DFT results

| Compound | Case | Functional | Remark | Result |
|---|---|---|---|---|
| zircon-type HfSiO4 | (Si_{Hf} + N_{O}) complex, charge state +3 | DFT-r2SCAN | such values missed their lab check | initial-state O 1s binding-energy shift from the perfect crystal (one atom 1.9 Å from the defect's centre) 3.46 eV; initial-state O 1s binding-energy shift from the perfect crystal (one atom 2.1 Å from the defect's centre) 2.87 eV; initial-state O 1s binding-energy shift from the perfect crystal (one atom 2.2 Å from the defect's centre) 1.66 eV; initial-state O 1s binding-energy shift from the perfect crystal (one atom 2.3 Å from the defect's centre) 1.98 eV; initial-state O 1s binding-energy shift from the perfect crystal (one atom 2.6 Å from the defect's centre) -0.08 eV; initial-state O 1s binding-energy shift from the perfect crystal (one atom 2.7 Å from the defect's centre) 1.45 eV |
| reaction AlH3(N(CH3)3)* → AlH2(N(CH3)3)* + H* on Ir(111) precovered with 2.5 Me-amd per nm² | 1.61 nm² cell, Me-amd: N,N'-dimethylacetamidinate | optB88-vdW//rev-vdW-DF2 | the same calculation in rev-vdW-DF2 missed its lab check on clean surfaces' barriers; it may split as it lands | activation barrier from the adsorbed reactant 0.37 eV |
| (2×1)-reconstructed Ge(100) surface with each dimer atom capped by one H | C atom (in C2H6Al; bonded to 3 H and Al; one of 2 alike) of the adsorbed product of the step Ge-H* + AlMe3 → Ge-AlMe2* + CH4, surface coverage 0.78 nm⁻² | PBEsol ΔSCF on r2SCAN+rVV10 geometries | its lab check passed, but had no case like this; the product may have lower forms | core-level C 1s binding energy (from the vacuum level of the adsorbate-free surface, calibrated to one measured line) 288.58 eV |
| clean Ta(110) surface | N atom (in C6H18N3Ti; bonded to 2 C and Ti) of the adsorbed product of the step Ti(NMe2)4 → Ti(NMe2)3* + NMe2*, surface coverage 0.81 nm⁻² | r2SCAN on r2SCAN+rVV10 geometries | the product may have lower forms | Bader charge of N (ground state) -1.25 e; Bader charge of N (with the core hole, counting its charge) -1.19 e; adsorbate's gain of Bader electrons with the core hole (which overstates the charge transfer) 0.78 |